Computed values

ωB97X-D3(BJ) predicts that the gas-phase reaction MoH2Cp2 + cyclo[CH2SiH2CH2SiH2] → MoH(CH2SiH2CH2SiH3)Cp2 (second reactant: a molecular model of a carbosilane ring of two Si; surface modeled: a low-k organosilicate) has an entropy change from separated reactants to the transition state on the singlet potential energy surface at 298 K and 1 bar of -163.3 J/(mol K) and a ZPE correction to the singlet barrier height measured from the isolated reactants of -2.2 kJ mol⁻¹.
hybrid DFT (HSE06) gives a pair made of Y replacing Al and an O vacancy defect in corundum (Al2O3) (charge +1, spin 1/2, about C1 symmetry, nucleus: Al with 5 O at 1.82 to 1.95 Å, with the most spin) a quadrupole coupling constant CQ(²⁷Al) of 3.64 MHz, an asymmetry parameter of the electric-field-gradient (EFG) tensor of 0.84, a Voronoi atomic spin population ρ of 0.244 electrons, a s-projected spin magnetization within the atom's PAW sphere of 0.020 electrons, a p contribution to the site's PAW-sphere spin magnetisation of 0.035 electrons and a Nd↑ − Nd↓ in the atom's PAW sphere of 0.014 electrons.
r2SCAN on rescaled PBEsol geometries gives an isolated 0.79 nm thick (0001) slab of Co (P6_3/mmc) (slab of 4 atomic layers, ordered O adlayer (9.6 atoms/nm²) on the top surface, 300 K, transport along [1-100]) (remark: not checked against measurements) a ballistic conductance per unit width at E − EF = -0.2 eV of 8.01 G₀/nm, a ballistic conductance per unit width at E − EF = -0.1 eV of 8.24 G₀/nm, a ballistic conductance per unit width at E − EF = +0.1 eV of 8.66 G₀/nm and a ballistic conductance per unit width at E − EF = +0.2 eV of 9.07 G₀/nm.
hybrid DFT (HSE06) gives a pair made of Ca replacing Ga and a Ga vacancy defect in hexagonal GaN (total spin moment of 2 μB in the +2 charge state and 1 μB in the +1 charge state) (remark: the same atoms are lower as another defect; other motions may carry the capture; the carrier moves to other atoms on the way, and a lower barrier may exist; such barriers missed their lab check, and real ones can be far lower) a Marcus barrier height for electron trapping at the defect with charge +2 of 1.80 eV.
rev-vdW-DF2//r2SCAN+rVV10 predicts that the reaction S(g) → S(surface) on clean Nb(110) surface after uptake of 19.6 S atoms/nm² (0.92 nm² surface cell) (remark: r2SCAN+rVV10 missed its lab check; a rebuilt layer, which a real surface needn't reach) has a ΔEr averaged over coverage from 0 to this value of -5.58 eV.
transition-state theory on RPBE//r2SCAN+rVV10 predicts that the etch step (*N)2(*NH)Si(SH) + HCl(g) → (*N)2(*NH)SiCl + H2S(g) (HCl replacing SH) on β-Si3N4(0001) slab capped with 6.0 NH2/nm² and 6.0 NH/nm² (1.50 nm² surface cell) (remark: r2SCAN+rVV10 missed its lab check on barriers; a higher saddle may lie on the way; a lower path may exist; a proton is already shared or passed in the adsorbed state; the saddle may be that of another motion) has a common logarithm of the rate coefficient in s⁻¹ for crossing the barrier from the adsorbed state at 25 °C of -14.2, a common logarithm of the rate coefficient in s⁻¹ for crossing the barrier from the adsorbed state at 250 °C of -2.0 and a common logarithm of the rate coefficient in s⁻¹ for crossing the barrier from the adsorbed state at 600 °C of 4.6.
r2SCAN+rVV10 predicts that the reaction Hf* + 4 F* + 4 Hacac(g) → Hf vacancy + Hf(acac)4(g) + 4 HF(g) at a top Hf atom (originally bonded to 6 F) on (-111) surface of HfF4 (1.78 nm² surface cell) (remark: this method missed its lab check on which materials etch) has an overall energy of reaction per atom etched of 2.92 eV.
G0W0@ωB97X-D3(BJ)//ωB97X-D3(BJ) gives gaseous SiCl3(OSiH3) (name: trichloro(siloxy)silane) a vertical ionization energy from occupied level 7 (counted from the HOMO, degenerate levels as one) of 16.0 eV and a vertical ionization energy from occupied level 8 (counted from the HOMO, degenerate levels as one) of 17.6 eV.
DFT (r2SCAN) gives a Ga atom (bonded to 4 O; 3.19 Å from the defect) at an O vacancy holding one H (charge +1; as H on metal; the missing O was bonded to 2 Ga and 1 Zn; nearest metals Ga at 1.8 Å, Zn at 2.2 Å, Ga at 2.9 Å, Zn at 3.1 Å and Zn at 3.2 Å) in amorphous In-Ga-Zn oxide (In:Ga:Zn = 1:1:2) (remark: not checked against measurements; a learned potential made the glass; includes a lasting rearrangement of the glass; without the cell's charged background, about 0.2 eV higher per unit of positive charge; with the core hole its sign may differ) a Ga 1s binding energy shift in the initial-state approximation, relative to the Ga mean in the pristine film of -0.12 eV and a defect-induced initial-state shift in the Ga 1s binding energy of the same atom of -0.05 eV.
r2SCAN+rVV10 predicts that a bilayer of GaSe-type GaInS2 (S-In-Ga-S from the bottom) on PtSe2 in AbC AbbA stacking (sites labeled bottom to top, uppercase for anions and lowercase for cations, strained to the same lattice parameter) (remark: not checked against measurements) has an interlayer separation measured between the facing planes of atoms of 3.062 Å, a dipole potential step (upper vacuum relative to lower vacuum) of 505.9 mV, an interlayer shear phonon frequency with the layers treated as rigid of 14.6 cm⁻¹, a rigid-layer compressional mode frequency of 24.0 cm⁻¹ and an electron transfer from the bottom layer to the top layer of -2.49 ×10¹² cm⁻².
binary-encounter-Bethe (BEB) theory on G0W0 levels//ωB97X-D3(BJ) gives gaseous TiCl3 (name: titanium trichloride) (remark: not checked against measurements) a maximum total electron ionization cross section σ_max of 13.5 Å² and an energy of the electron-impact ionisation cross-section maximum of 70 eV.
hybrid DFT (HSE06) gives Cu on Zn's site next to S on O's site in wurtzite ZnO (P63mc) (charge 0, spin 1/2, about Cs symmetry, nucleus: O with 4 Zn at 1.98 to 1.99 Å, 2.85 Å from the atom with the most spin) a p contribution to the site's PAW-sphere spin magnetisation of 0.006 electrons.
HSE06 on r2SCAN geometries gives an O atom (bonded to 2 Ga and 1 Zn; to 1 In, 2 Ga and 1 Zn without the defect; 3.20 Å from the defect) at an O vacancy with one H 2.4 Å away (charge -1; as H on metal; the missing O was bonded to 2 In, 1 Ga and 1 Zn; the metals nearest to the vacant site are In at 1.7 Å, Ga at 1.9 Å, Zn at 2.3 Å, In at 2.6 Å and Zn at 3.4 Å) in amorphous InGaZnO_x (In/Ga/Zn molar ratio 1/3/6) (remark: such values missed their lab check; a learned potential made the glass; it may ionize in a larger cell; metals trap two of the electrons, and in HSE06 such forms are almost never as stable as charge +1) an oxygen-17 quadrupolar coupling C_Q of 4.73 MHz.
DFT-PBEsol gives the band of the scissor of CH2 bonded to C and N (mixed with the scissor of CH2 bonded to two C; 3 modes per cell) at the reacting site after the step O-H* + SiMe3(NC4H8) → O-SiMe2(NC4H8)* + CH4 on α-cristobalite SiO2(101) with 4.9 single silanols per nm² (1.6 nm² cell) (remark: not checked against measurements; the product may have lower forms) an IR intensity per cell with the field normal to the surface of 6.0 km/mol.
RPBE//r2SCAN+rVV10 predicts that the ligand transfer F* + AlH(CH3)2 → H* + AlF(CH3)2, which hands H to a top Ga atom (originally bonded to 3 F and 2 O) on fluorinated β-Ga2O3(010), with 11.6 F per nm² (1.37 nm² cell) (remark: not checked against measurements; the surface is metastable, as it has a lower form) has a ΔE of the deepest bound state found vs. the separated reactants of -2.67 eV and a ΔE from the most strongly bound state found to the isolated products of 1.05 eV.
DFT (r2SCAN) gives an intact O2 molecule in the interstitial space of amorphous In–Ga–Zn oxide (In/Ga/Zn = 2/1/2) (void-adjacent site average) (remark: a learned potential made the glass; not checked against measurements, and a related check on crystals missed) a (-2/0) defect level below the bottom of the conduction band of 0.25 eV, a (-1/0) defect level below the bottom of the conduction band of 0.32 eV and a (-2/-1) defect level below the bottom of the conduction band of 0.14 eV.
harmonic transition-state theory on r2SCAN+rVV10//rev-vdW-DF2 gives the reaction CH3OH* → CH3O* + H* on Ir(111) precovered with 2.9 CH2CHCH2 per nm² (1.03 nm² cell) (remark: the same calculation in rev-vdW-DF2 missed its lab check on clean surfaces' barriers) a log10 kf(200 °C) in s⁻¹ of 8.2, a log10 kf(300 °C) in s⁻¹ of 8.8, a log10 kf(400 °C) in s⁻¹ of 9.2 and a common logarithm of the rate constant of the back reaction in s⁻¹ per site, at 300 °C and unit coverages of 7.1.
harmonic transition-state theory on optB88-vdW//rev-vdW-DF2 predicts that the surface reaction MoBr4_ads → MoBr3_ads + Br_ads on Mo(110) with 10.7 × 10¹⁴ cm⁻² of preadsorbed CO (surface cell area 1.12 nm²) (remark: the same calculation in rev-vdW-DF2 missed its lab check on clean surfaces' barriers; it may split as it lands; a ligand has nearly left the adsorbed molecule; may be too fast, as any rise to the separated fragments isn't counted) has a log10 kf(200 °C) in s⁻¹ of 8.2, a log10 kf(300 °C) in s⁻¹ of 9.0 and a log10 kf(400 °C) in s⁻¹ of 9.5.
optB88-vdW//rev-vdW-DF2 predicts that Cl* on Si-terminated NbSi2(10-12) with F preadsorbed at a coverage of 16.3 nm⁻² (surface cell area 1.53 nm²) (remark: the same calculation in rev-vdW-DF2 missed its lab check on clean surfaces; the surface itself rearranges; the layer has a lower arrangement that the search missed; may include a further rebuilding of the surface) has an adsorbate binding energy (negative = attractive) of -2.85 eV.
r2SCAN molecular dynamics gives the recoil ejection of Br from the surface of initially adsorbate-free Al(111) slab with Br added at an areal density of 1.2 nm⁻² (outermost Br atom with 1 Br-Al bond to the surface, recoil along the outward surface normal, 0.83 nm² cell, 0 K) (remark: this method missed its lab check on differences between elements' cohesive energies) a recoil ejection threshold for Br leaving as BrAl of 3.55 eV.
TASK gives an As dangling bond (backed by two Ga and one As) with O in place of the As near the interface of Al2O3 on As-terminated GaAs(001) (GaAs side of interface 2 with Al2O3 (lower GaAs(001) face, As-terminated), distance 1.2 Å) (remark: one site in one model; one charge is only metastable; the defect moves or rebonds away from this site; the same calculation in HSE06 missed its lab check) a +2/+1 trap level above the GaAs valence band edge of -0.62 eV and a +1/-1 trap level above the GaAs valence band edge of -0.07 eV.
PBEsol ΔSCF on r2SCAN+rVV10 geometries predicts that an N atom (bonded to C and W) of intact adsorbed W(NtBu)2(NMe2)2 on uncovered, distorted (100) face of TaN in its cubic phase (areal coverage of 0.65 per square nanometer) (remark: not checked against measurements; the thin slab distorts; the surface is metastable, as it has a lower form; the slab is probably too thin, so it may be 0.4 eV off; at best metastable, as a reacted form is lower; a bond of the surface opens) has a core-level N 1s binding-energy shift (relative to N bonded to C and W in gaseous W(NtBu)2(NMe2)2, after adding the adsorbate-free surface's work function) of -1.72 eV.
LAK on r2SCAN geometries gives an O atom (bonded to 3 Ga and 1 Zn at 1.88 to 2.15 Å) in amorphous In-Ga-Zn oxide (In:Ga:Zn = 1:4:1) (defect-free, quenched sample 8) (remark: such values missed their lab check; a learned potential made the glass) an oxygen-17 quadrupolar coupling C_Q of -3.69 MHz.
HSE06 ΔSCF on r2SCAN geometries predicts that C on O's site next to La on Zr's site in monoclinic ZrO2 (P21/c) (charge -1, on the O site with 4 Zr at 2.15 to 2.27 Å, atom: Zr with 6 O at 2.04 to 2.40 Å and 1 C at 2.10 Å, 2.1 Å from the defect) (remark: such values missed their lab check, which had only other elements) has a Zr 3d BE shift vs. pristine crystal of -1.39 eV.
hybrid DFT (HSE06) gives vanadium replacing Si in Si2N2O (Cmc2_1) (charge -1, spin 1, about C1 symmetry, nucleus: Si with 1 O at 1.64 Å and 3 N at 1.67 to 1.74 Å, 3.2 Å from the atom with the most spin) (remark: the isotropic part lacks core polarization) a ²⁹Si principal hyperfine coupling constant (smallest in magnitude) of -9.65 MHz, a ²⁹Si hyperfine parameter A2 (principal values ordered by magnitude) of -10.1 MHz and a silicon-29 hyperfine interaction along the principal axis of strongest coupling of -12.3 MHz.
LAK with a full core hole on r2SCAN geometries gives an O atom (neighbours Ga at 1.85 Å (which has 4 O), In at 2.02 Å (5 O), In at 2.13 Å (5 O)) in amorphous InGaZnO4 quenched at 3 K/ps (defect-free, melt-quenched sample 8, broadened by 1 eV, energy scale aligned to the experimental peak of ZnO) (remark: such values missed their lab check; a learned potential made the glass) an O K-edge absorption onset at a cross section of 0.25 Mb of 531.79 eV, a center of gravity of the O K-edge absorption from 528 to 548 eV of 538.61 eV, an energy position of peak 1 of 3 in the O K-edge X-ray absorption near-edge structure of 533.5 eV, an O K-edge NEXAFS peak energy (2nd peak out of 3) of 538.4 eV and a position of the 3rd of 3 oxygen K-edge X-ray absorption peaks of 543.7 eV.
rev-vdW-DF2//r2SCAN+rVV10 gives the reaction O-H* + O-Si(SiCl3)Cl2* → (O)2Si(SiCl3)Cl* + HCl (later ligand exchange; following O-H* + Si2Cl6 → O-Si(SiCl3)Cl2* + HCl; the grafted Si is bonded to two O and one OH of the surface; SiCl3 = trichlorosilyl) on hydroxylated HfO2(001) of the monoclinic phase, with 7.6 bridging OH groups per nm² (1.06 nm² supercell) (remark: r2SCAN+rVV10 missed its lab check on barriers; the path ends above the lowest product, and the step's own rise may be far lower; the products lie above the transition state; the saddle covers only part of the step; the saddle may be that of another motion) an effective barrier with desorption included (largest climb from any state to a later one along the reaction path) of 1.96 eV.
DFT (r2SCAN) gives a pair made of a substitutional In dopant and the Cr interstitial in Si-I (total spin moment of 4 μB in the +1 charge state and 5 μB in the 0 charge state) (remark: such energies were too low in their lab check) a vertical emission energy for radiative electron capture at charge state +1 of 0.51 eV, an E_abs for electron photoemission to the conduction band from q = 0 (vertical) of 0.65 eV, a vertical optical emission energy, defect to valence band, charge 0 before capture of 0.13 eV and an E_abs for hole photoemission to the valence band from q = +1 (vertical) of 0.26 eV.
hybrid DFT (HSE06) gives Hf on Al's site near the interface of amorphous HfO2 on amorphous Al2O3 (1.1 Å into the amorphous Al2O3 from interface 1, at a site bonded to 5 O, Fermi level at the VBM of amorphous HfO2, against hcp Hf and fcc Al) (remark: one site in one model; a hybrid's energy for a metal is a doubtful reference; not checked against measurements) an E^f (q = +1) of -4.43 eV and an E^f (q = 0) of 0.76 eV.
RPBE on rescaled r2SCAN geometries gives the Cl interstitial in IrO2 (P4_2/mnm) (ground-state site, Cl source: HCl, by-product: H2) (remark: not checked against measurements) a solution energy without ZPE correction of 7.11 eV and a dissolution energy with r2SCAN zero-point correction of 7.13 eV.
r2SCAN+rVV10 predicts that the etch step *NH2 + *NH → *N + NH3(g) (NH3 forming from NH2 and a neighbouring NH; once the site has reacted with 3 HBr) on adsorbate-free TiN(100) (1.16 nm² surface cell) (remark: not checked against measurements; a higher saddle may lie on the way; the initial surface may have a lower form; the reference surface relaxed to a lower form; the saddle covers only a later part of the step) has a ΔE‡ of 0.53 eV.
HSE06-D3(BJ)//r2SCAN+rVV10 gives the reaction O-H* + Zr(NEtMe)4 → O-Zr(NEtMe)3* + HNEtMe (first ligand exchange) on hydroxylated hexagonal La2O3(0001) surface with 10.0 OH/nm² (1.20 nm² surface cell) (remark: not checked against measurements) a pre-reaction adsorption energy, negative when bound of -2.20 eV, a reaction energy from separated reactants to separated products of -2.66 eV, an energy of reaction from isolated reactants to isolated products, at the best site identified of -2.83 eV and an E_rxn with the gaseous product still adsorbed, relative to the separated reactants of -2.45 eV.